Calculated properties

| Compound | Symmetry | Case | Method | Calculated forbidden gap width at the crystal surface [eV] |
|---|---|---|---|---|
| Ba₅P₄ (010) | Pnma, orthorhombic | outermost layer P, subsurface 2 Ba | r2SCAN+rVV10 | 0.96 |
| B₂GeMnO₆ (011̄2) | R3̄, rhombohedral | outermost layer B, subsurface O | r2SCAN+U | 3.25 |
| BaRh₂Si₉ (001) | C2/c, monoclinic | outermost layer Si, subsurface 2 Si | DFT-r2SCAN | 0.13 |
| Cu₂O₄Sr (101) | I4₁/a, tetragonal | outermost layer half a layer of Cu, subsurface Sr | DFT-r2SCAN | 0.37 |
| CdHgO₂ (111̄) | C2/m, monoclinic | outermost layer O, subsurface HgCd | DFT-r2SCAN | 0.75 |
| Sr₂P₄O₁₂·6H₂O (010) | P1̄, triclinic | outermost layer 2 H, subsurface H and O | DFT-r2SCAN | 6.18 |
| La2NCl3 | Ibam | (010) surface, ending in Cl over La | DFT-r2SCAN | 3.77 |
| NiInGaF6 | P312 | (11-22) surface, ending in F over NiInGaF4 | r2SCAN+U | 2.80 |
| InO₈ScW₂ (011̄2) | P3̄m1, trigonal | outermost layer O, subsurface O | r2SCAN+U | 3.64 |
| ScAlTeO6 | P-31c | (10-11) surface, ending in half a plane of ScO2 over Al | DFT-r2SCAN | 3.32 |
| Mg₅P₄Sr (101̄0) | P3̄m1, trigonal | outermost layer half a layer of SrMg, subsurface Mg₂P₂ | DFT-r2SCAN | 1.61 |
| In₃S₆Sb (101) | P2₁/m, monoclinic | outermost layer half a layer of Sb, subsurface 3 S | r2SCAN+rVV10 | 1.85 |